At the optB86b-vdW on r2SCAN geometries level, dissolved Na in molybdenum hemicarbide (space group Pbcn) (Δμ_i ≤ 0 and vacancy E_f ≥ 0 as the only bounds on the rich limits, no limits from other compounds) (remark: the same calculation in r2SCAN missed its lab check) shows an activation energy for Mo-vacancy-mediated diffusion at equilibrium under Mo-rich conditions, referenced to the most stable site of 5.41 eV and an activation energy for Mo-vacancy-mediated diffusion at equilibrium under C-rich conditions, referenced to the most stable site of 5.14 eV.

At the RPBE on r2SCAN geometries level, dissolved Cr in molybdenum monocarbide (space group P-6m2) (Δμ_i ≤ 0 and vacancy E_f ≥ 0 as the only bounds on the rich limits, no limits from other compounds) (remark: the same calculation in r2SCAN missed its lab check) shows an activation energy for Mo-vacancy-mediated diffusion at equilibrium under Mo-rich conditions, referenced to the most stable site of 8.48 eV and an activation energy for Mo-vacancy-mediated diffusion at equilibrium under C-rich conditions, referenced to the most stable site of 8.11 eV.

At the PBEsol on r2SCAN geometries level, dissolved Ni in Mo3Al (space group Pm-3n) (Δμ_i ≤ 0 and vacancy E_f ≥ 0 as the only bounds on the rich limits, no limits from other compounds) (remark: the same calculation in r2SCAN missed its lab check; this route is in doubt) shows an activation energy for Mo-vacancy-mediated diffusion at equilibrium under Mo-rich conditions, referenced to the most stable site of 6.76 eV and an activation energy for Mo-vacancy-mediated diffusion at equilibrium under Al-rich conditions, referenced to the most stable site of 5.42 eV.

According to RPBE on r2SCAN geometries, dissolved Re in Mo3Si (space group Pm-3n) (rich limits set by the pure elements or spontaneous vacancies, ignoring other compounds) (remark: the same calculation in r2SCAN missed its lab check) has an activation energy for Mo-vacancy-mediated diffusion at equilibrium under Mo-rich conditions, referenced to the most stable site of 4.69 eV and an activation energy for Mo-vacancy-mediated diffusion at equilibrium under Si-rich conditions, referenced to the most stable site of 4.28 eV.